DFT results

[RPBE//r²SCAN+rVV10] clean Ru(0001) surface, reaction MoO2Br2 → MoO2Br* + Br*, supercell area of 1.01 nm² (remark: not checked against measurements): reaction energy (from the separated reactants to the adsorbed products) = -1.99 eV
[r²SCAN+rVV10] bare Mo(110), reaction MoO2Cl2 → MoO2Cl* + Cl* at a full inhibitor layer of isopropanol (bound by iPrOH → C3H7O* + ½ H2; 3.9 per nm²), less one molecule per cell,, 1.54 nm² cell (remark: not checked against measurements): reaction energy (from the separated reactants to the adsorbed products) = -5.23 eV